Relaxed structures from a DFT study of As on In's site at the P core of the 30° Shockley partial in InP (F-43m)

They can include metastable forms and reference structures, such as a clean host or a free molecule. Learned potentials proposed many of the starting structures, and made any amorphous part.

The defect in the dipole's cell (AsIn287P288, charge +1, net moment 1 μB), relaxed in r2SCAN:
576
Lattice="22.3452 -20.4671 0.9988 21.172 20.4671 -0.9253 0 0 16.707" pbc="T T T"
P 13.01 9.785 -0.407
In 15.437 10.63 -0.278
In 29.909 10.663 -0.332
P 15.468 13.195 -0.252
P 17.901 6.394 -0.229
P 25.145 6.379 -0.189
In 20.32 7.235 -0.189
In 27.547 7.233 -0.243
P 20.295 9.792 -0.202
P 27.517 9.789 -0.246
In 22.709 10.645 -0.194
In 17.894 14.041 -0.17
In 25.13 14.07 -0.178
In 25.215 3.824 -0.127
P 22.722 13.206 -0.149
P 17.965 16.601 -0.076
P 25.181 16.637 -0.079
In 15.878 0.445 0.005
In 22.945 0.414 0.022
In 20.389 17.469 -0.048
P 13.549 -0.475 0.064
In 13.554 -3.026 0.249
In 27.994 -2.99 0.242
P 30.531 -7.246 0.394
P 32.977 -3.757 0.382
In 11.184 -6.546 0.475
In 32.949 -6.343 0.49
P 11.232 -4.036 0.455
P 8.743 -7.262 0.634
In 6.414 -2.952 0.832
In 35.416 -2.936 0.849
P 42.936 -0.438 1.102
In 4.164 0.472 1.118
P 6.592 -0.336 1.154
In 40.54 0.427 1.157
P 35.607 -0.398 1.264
P 4.386 3.014 1.261
In 6.843 3.761 1.303
P 9.934 -0.568 1.378
P 6.931 6.328 1.439
In 35.923 3.897 1.517
P 35.969 6.444 1.556
In 9.361 7.172 1.611
P 11.891 2.89 1.703
P 33.521 3.128 1.694
In 31.145 7.298 1.711
P 31.133 9.843 1.736
In 11.793 10.651 1.665
In 14.294 3.813 1.836
P 14.241 6.371 1.756
P 28.764 6.393 1.835
In 16.665 7.224 1.848
P 16.652 9.783 1.821
P 19.189 2.978 1.948
In 28.82 3.835 1.904
P 21.53 6.381 1.906
In 23.94 7.232 1.9
P 23.912 9.79 1.891
In 19.074 10.631 1.883
In 26.318 10.645 1.85
P 19.093 13.19 1.922
P 26.322 13.204 1.893
In 21.508 14.045 1.944
P 31.266 -0.461 1.997
In 12.205 0.349 2.047
P 26.428 2.969 1.963
In 21.601 3.825 1.97
P 21.562 16.603 2.04
In 23.97 17.471 2.024
P 24.18 -0.445 2.109
In 19.354 0.428 2.125
In 26.575 0.415 2.083
In 21.927 -16.617 2.25
P 16.955 -0.425 2.162
P 19.519 -17.483 2.294
P 22.001 -14.061 2.333
In 24.416 -13.207 2.338
P 19.586 -7.236 2.345
In 21.997 -6.392 2.332
P 21.932 -3.837 2.252
In 17.103 -2.978 2.278
In 24.344 -2.997 2.267
In 33.506 0.661 2.329
In 17.202 -13.187 2.395
P 24.444 -10.651 2.368
P 17.204 -10.635 2.418
In 19.612 -9.79 2.369
In 26.869 -9.821 2.416
P 26.859 -7.261 2.382
In 14.756 -6.392 2.43
P 29.233 -3.851 2.359
P 14.708 -3.838 2.375
In 9.989 -2.965 2.401
In 31.648 -2.965 2.402
In 29.279 -6.411 2.461
P 31.728 -10.714 2.561
In 12.377 -9.806 2.562
P 12.361 -7.258 2.597
P 34.163 -7.236 2.604
In 7.552 -6.408 2.738
In 36.596 -6.41 2.826
P 7.621 -3.853 2.837
P 36.657 -3.847 2.917
In 39.104 -3.013 3.019
P 2.931 -0.436 3.137
As 7.926 0.276 3.113
P 39.361 -0.462 3.236
In 0.547 0.44 3.163
In 36.976 0.377 3.336
P 8.039 2.73 3.382
P 37.094 2.959 3.565
In 10.555 3.615 3.732
P 10.55 6.224 3.719
In 34.774 7.279 3.662
In 32.376 3.992 3.814
P 32.347 6.519 3.801
In 12.974 7.165 3.825
P 12.992 9.749 3.771
In 29.931 10.668 3.84
P 17.888 6.373 3.947
In 27.558 7.245 3.927
P 27.529 9.801 3.927
In 15.419 10.615 3.899
P 15.45 13.183 3.926
P 15.527 2.967 3.956
P 30.038 2.968 3.974
In 17.953 3.815 4.019
In 25.222 3.825 4.045
P 25.156 6.382 3.985
In 20.307 7.223 3.987
P 20.288 9.781 3.971
In 22.702 10.638 3.981
P 22.718 13.198 4.022
In 17.876 14.031 4.012
In 25.127 14.064 3.992
In 30.124 0.39 4.127
P 22.822 2.971 4.065
P 17.938 16.592 4.114
P 25.188 16.628 4.082
In 20.358 17.462 4.137
P 27.74 -0.457 4.205
P 20.593 -0.436 4.198
In 15.646 0.419 4.202
In 22.987 0.419 4.192
P 23.11 -17.472 4.341
In 25.524 -16.595 4.35
In 20.724 -2.988 4.335
P 13.204 -0.436 4.303
In 18.314 -16.624 4.393
P 25.619 -14.045 4.434
In 20.796 -13.206 4.427
P 23.211 -7.244 4.428
In 18.382 -6.391 4.436
P 25.568 -3.854 4.374
P 18.323 -3.838 4.359
In 13.476 -2.982 4.447
In 27.984 -3.002 4.421
P 18.388 -14.064 4.469
In 28.054 -13.232 4.498
P 28.093 -10.668 4.515
P 20.814 -10.648 4.455
In 16.005 -9.793 4.516
In 23.228 -9.8 4.453
P 15.98 -7.243 4.5
In 25.631 -6.411 4.458
P 32.989 -3.742 4.547
P 13.605 -10.648 4.615
In 30.52 -9.817 4.626
P 30.534 -7.241 4.567
In 11.114 -6.324 4.647
P 11.049 -3.732 4.629
In 32.951 -6.33 4.66
P 8.743 -7.246 4.811
In 6.419 -2.942 4.916
In 35.454 -2.981 5.016
P 6.54 -0.349 5.052
In 33.593 0.654 5.142
In 4.119 0.461 5.223
P 42.868 -0.444 5.308
In 40.483 0.427 5.372
P 4.382 3.001 5.436
P 35.836 -0.477 5.471
In 6.839 3.761 5.48
P 6.924 6.332 5.576
In 35.954 3.904 5.668
P 35.981 6.448 5.734
In 9.356 7.169 5.774
In 11.79 10.651 5.836
P 11.83 2.867 5.915
P 33.569 3.104 5.871
P 14.222 6.346 5.938
In 31.143 7.303 5.909
P 31.132 9.845 5.921
In 14.269 3.782 6.017
In 28.819 3.836 6.04
P 28.762 6.395 6.01
In 16.651 7.207 6.02
P 16.645 9.769 5.994
In 26.312 10.63 6.022
P 19.192 2.974 6.119
P 26.428 2.969 6.139
In 21.603 3.821 6.142
P 21.528 6.376 6.079
In 23.938 7.225 6.07
P 23.905 9.781 6.064
In 19.067 10.619 6.056
P 19.09 13.179 6.094
P 26.301 13.185 6.069
In 21.505 14.039 6.114
P 16.966 -0.437 6.248
P 31.48 -0.386 6.205
P 21.561 16.597 6.206
In 23.969 17.47 6.182
P 24.172 -0.446 6.305
In 19.361 0.424 6.253
In 26.563 0.416 6.286
In 21.91 -16.61 6.435
P 21.933 -3.838 6.437
In 17.105 -2.988 6.432
In 24.345 -2.998 6.447
P 19.502 -17.482 6.473
P 21.996 -14.055 6.513
In 24.409 -13.195 6.523
P 24.445 -10.64 6.545
In 19.616 -9.789 6.549
P 19.588 -7.236 6.528
In 21.999 -6.393 6.512
P 14.715 -3.858 6.503
P 29.262 -3.827 6.53
In 12.096 0.38 6.514
In 17.211 -13.183 6.569
P 17.208 -10.633 6.601
In 26.872 -9.81 6.593
P 26.87 -7.248 6.558
In 14.761 -6.41 6.586
In 29.293 -6.393 6.633
In 31.679 -2.918 6.57
P 31.725 -10.717 6.729
In 12.376 -9.81 6.691
P 12.358 -7.262 6.673
P 34.159 -7.236 6.776
In 7.524 -6.422 6.906
In 9.931 -3.093 6.873
In 36.593 -6.419 7.014
P 7.521 -3.87 6.998
P 36.648 -3.857 7.12
In 39.086 -3.002 7.21
P 2.929 -0.437 7.28
In 0.552 0.439 7.321
In 7.647 0.45 7.258
P 39.309 -0.447 7.469
In 36.929 0.462 7.574
P 8.08 2.961 7.591
P 9.913 -0.624 7.715
P 37.099 3.012 7.753
In 34.766 7.291 7.83
In 10.559 3.733 7.934
P 10.572 6.311 7.9
P 13.005 9.779 7.945
In 32.367 3.909 7.956
P 32.359 6.46 7.975
In 12.994 7.205 8.005
In 29.906 10.66 8.015
P 15.553 2.97 8.127
P 30.008 3.004 8.147
P 17.893 6.385 8.121
In 27.546 7.229 8.102
P 20.284 9.78 8.148
P 27.514 9.784 8.104
In 15.434 10.62 8.077
P 15.466 13.184 8.103
In 30.207 0.461 8.242
P 22.815 2.967 8.242
In 17.967 3.832 8.189
In 25.216 3.823 8.219
P 25.144 6.377 8.162
In 20.312 7.225 8.161
In 22.697 10.628 8.156
P 22.699 13.185 8.199
In 17.89 14.033 8.186
In 25.105 14.037 8.169
P 17.961 16.593 8.282
P 25.129 16.591 8.258
In 20.383 17.464 8.314
P 13.519 -0.492 8.441
P 20.545 -0.433 8.374
P 27.818 -0.438 8.367
In 15.858 0.435 8.356
In 22.947 0.413 8.37
P 23.112 -17.472 8.513
In 25.528 -16.597 8.53
P 18.304 -3.834 8.535
P 25.586 -3.842 8.549
In 20.709 -2.985 8.51
In 18.332 -16.612 8.58
P 18.394 -14.055 8.649
P 25.621 -14.047 8.609
In 20.802 -13.2 8.611
P 20.821 -10.643 8.635
In 23.234 -9.794 8.633
P 23.221 -7.238 8.605
In 18.37 -6.389 8.612
In 25.641 -6.401 8.633
In 13.552 -3.044 8.614
In 28.003 -2.989 8.588
In 28.06 -13.244 8.665
P 28.094 -10.675 8.686
In 15.991 -9.793 8.693
P 15.963 -7.239 8.678
P 30.531 -7.244 8.742
P 32.972 -3.751 8.727
P 13.578 -10.625 8.785
In 30.52 -9.822 8.798
In 11.178 -6.564 8.817
In 32.949 -6.341 8.837
P 11.225 -4.05 8.805
P 8.734 -7.264 8.975
In 6.345 -3.005 9.111
In 35.415 -2.967 9.196
P 6.377 -0.443 9.266
In 4.046 0.476 9.398
P 42.93 -0.445 9.498
In 40.548 0.428 9.538
P 35.661 -0.42 9.629
P 4.398 3.01 9.612
In 6.855 3.83 9.674
P 6.921 6.384 9.779
In 35.958 3.913 9.864
P 35.974 6.454 9.907
P 9.965 -0.636 9.964
In 9.362 7.197 9.965
In 11.798 10.661 10.015
P 11.895 2.918 10.056
P 33.543 3.156 10.075
P 14.247 6.378 10.11
In 31.139 7.305 10.059
P 31.127 9.849 10.09
In 14.308 3.821 10.186
In 28.81 3.843 10.242
P 28.759 6.398 10.188
In 16.671 7.225 10.201
In 23.936 7.227 10.25
P 16.656 9.784 10.176
P 23.905 9.783 10.242
In 19.077 10.63 10.236
In 26.312 10.634 10.2
P 26.309 13.189 10.241
P 19.188 2.976 10.297
P 26.423 2.971 10.314
In 21.598 3.824 10.318
P 21.526 6.378 10.256
P 19.095 13.189 10.277
In 21.51 14.043 10.298
P 31.311 -0.452 10.409
In 12.247 0.402 10.442
In 26.576 0.418 10.429
P 21.569 16.601 10.395
In 23.98 17.471 10.375
P 16.964 -0.432 10.498
P 24.183 -0.445 10.459
In 19.359 0.427 10.466
In 33.55 0.677 10.513
In 21.927 -16.611 10.616
P 21.936 -3.836 10.605
In 17.113 -2.984 10.627
In 24.349 -2.997 10.619
P 19.521 -17.481 10.654
P 22.003 -14.055 10.693
In 17.21 -13.183 10.748
In 24.418 -13.201 10.705
P 24.446 -10.644 10.725
In 19.615 -9.789 10.724
P 26.864 -7.254 10.735
P 19.589 -7.235 10.699
In 22 -6.391 10.685
P 14.722 -3.857 10.723
P 29.242 -3.841 10.712
P 17.206 -10.634 10.771
In 26.873 -9.817 10.767
In 14.762 -6.41 10.779
In 29.286 -6.407 10.811
In 9.964 -3.107 10.791
In 31.667 -2.983 10.768
P 31.729 -10.694 10.912
In 12.378 -9.823 10.906
P 12.367 -7.279 10.933
P 34.167 -7.228 10.954
In 7.536 -6.424 11.082
In 36.602 -6.414 11.181
P 7.561 -3.873 11.15
In 7.821 0.421 11.197
P 36.663 -3.849 11.27
In 39.113 -3.018 11.379
P 2.968 -0.438 11.505
In 0.582 0.438 11.541
P 39.371 -0.466 11.617
In 37.004 0.408 11.693
P 8.143 2.925 11.737
P 37.109 2.977 11.921
In 34.776 7.28 12.014
In 10.607 3.723 12.092
P 10.59 6.307 12.073
P 13.011 9.784 12.123
In 32.34 4.011 12.164
P 32.342 6.53 12.153
In 13.007 7.21 12.181
In 29.921 10.676 12.195
P 15.539 2.971 12.308
P 30.013 2.986 12.328
P 17.894 6.378 12.301
P 25.15 6.385 12.337
In 20.312 7.225 12.341
In 27.55 7.249 12.279
P 20.291 9.784 12.326
P 27.523 9.803 12.282
In 15.437 10.634 12.255
In 22.705 10.637 12.335
P 15.463 13.2 12.283
In 25.129 14.057 12.345
P 22.816 2.972 12.416
In 17.962 3.82 12.372
In 25.213 3.83 12.395
P 22.721 13.197 12.376
In 17.891 14.04 12.369
P 25.197 16.618 12.433
P 20.591 -0.436 12.544
In 15.695 0.425 12.549
In 22.982 0.42 12.537
In 30.094 0.421 12.489
P 17.958 16.6 12.473
In 20.384 17.465 12.498
P 13.272 -0.451 12.636
P 27.73 -0.459 12.557
P 23.127 -17.471 12.696
In 25.548 -16.607 12.708
P 25.571 -3.853 12.729
P 18.326 -3.84 12.712
In 20.726 -2.987 12.686
In 18.335 -16.616 12.754
P 18.391 -14.057 12.827
P 25.627 -14.052 12.793
In 20.801 -13.202 12.788
P 20.816 -10.644 12.813
In 23.231 -9.797 12.811
P 23.212 -7.241 12.784
In 18.382 -6.393 12.789
In 25.634 -6.412 12.814
In 13.496 -3.001 12.791
In 27.987 -3.006 12.776
In 28.055 -13.216 12.861
P 28.093 -10.655 12.871
In 16.004 -9.797 12.87
P 15.981 -7.248 12.854
P 30.533 -7.235 12.922
P 32.986 -3.756 12.911
P 13.602 -10.649 12.969
In 30.521 -9.81 12.982
In 11.128 -6.386 12.996
In 32.954 -6.345 13.018
P 11.086 -3.808 12.971
P 8.731 -7.237 13.167
In 6.436 -2.982 13.287
In 35.443 -3 13.36
P 6.728 -0.426 13.418
In 4.295 0.435 13.532
P 42.914 -0.443 13.691
In 40.519 0.429 13.744
In 33.542 0.673 13.669
P 35.78 -0.466 13.773
P 4.446 2.989 13.776
In 6.892 3.805 13.823
P 6.939 6.368 13.941
In 35.964 3.911 14.023
P 35.974 6.452 14.092
In 9.371 7.196 14.134
P 33.556 3.136 14.21
In 11.799 10.662 14.193
P 11.865 2.895 14.256
P 14.242 6.366 14.291
In 31.133 7.314 14.263
P 31.128 9.854 14.272
In 14.291 3.803 14.372
In 28.795 3.85 14.403
P 21.531 6.381 14.434
P 28.753 6.405 14.363
In 16.667 7.222 14.377
In 23.94 7.229 14.427
P 16.658 9.784 14.35
P 23.908 9.786 14.421
In 19.081 10.631 14.413
In 26.313 10.636 14.381
P 26.305 13.192 14.428
P 19.196 2.979 14.475
P 26.411 2.971 14.489
In 21.605 3.826 14.498
P 19.108 13.192 14.451
In 21.524 14.052 14.472
In 24.016 17.488 14.541
P 16.988 -0.434 14.606
P 31.425 -0.41 14.553
In 19.377 0.429 14.607
In 26.535 0.418 14.634
P 21.6 16.612 14.566
P 24.151 -0.448 14.652
P 19.516 -17.48 14.833
In 21.927 -16.616 14.791
P 21.929 -3.838 14.792
In 17.112 -2.985 14.786
In 24.341 -2.999 14.802
In 12.164 0.394 14.797
P 22.002 -14.058 14.87
In 17.208 -13.181 14.927
In 24.417 -13.199 14.879
P 24.448 -10.643 14.902
In 19.612 -9.788 14.905
P 26.87 -7.25 14.916
P 19.584 -7.234 14.884
In 14.763 -6.412 14.94
In 21.996 -6.392 14.867
P 14.724 -3.861 14.856
P 29.257 -3.828 14.89
In 31.681 -2.95 14.942
P 17.203 -10.631 14.958
In 26.875 -9.814 14.957
P 12.364 -7.273 15.042
In 29.292 -6.396 14.994
P 31.733 -10.695 15.087
In 12.378 -9.817 15.053
P 34.166 -7.228 15.135
In 9.962 -3.146 15.178
In 7.527 -6.414 15.282
In 36.597 -6.403 15.367
P 7.535 -3.859 15.39
P 36.644 -3.838 15.472
In 39.088 -2.999 15.559
P 3.097 -0.421 15.641
In 0.672 0.429 15.68
In 7.776 0.44 15.654
P 39.274 -0.441 15.798
P 10.038 -0.675 15.871
In 36.886 0.465 15.935
P 8.114 2.966 15.937
P 37.089 3.013 16.109
In 34.761 7.292 16.196
In 10.589 3.732 16.288
In 32.344 3.917 16.33
P 10.584 6.312 16.25
P 32.352 6.466 16.317
In 13.002 7.211 16.357
P 15.561 2.979 16.487
P 29.989 3.004 16.491
In 17.973 3.841 16.547
In 30.158 0.461 16.605
P 22.814 2.968 16.598
P 20.542 -0.431 16.737
P 27.778 -0.442 16.705
P 23.14 -17.478 16.863
In 18.327 -16.614 16.933
In 25.555 -16.614 16.856
P 18.3 -3.83 16.894
P 25.578 -3.846 16.903
In 20.706 -2.983 16.866
P 18.39 -14.057 17.003
P 25.634 -14.06 16.959
In 28.073 -13.255 17.037
In 20.798 -13.202 16.961
P 20.818 -10.645 16.987
In 23.232 -9.797 16.986
P 15.959 -7.234 17.038
P 23.217 -7.241 16.959
In 18.366 -6.385 16.969
In 25.636 -6.404 16.99
P 28.098 -10.684 17.051
P 13.576 -10.623 17.149
In 15.987 -9.788 17.051
In 30.521 -9.824 17.16
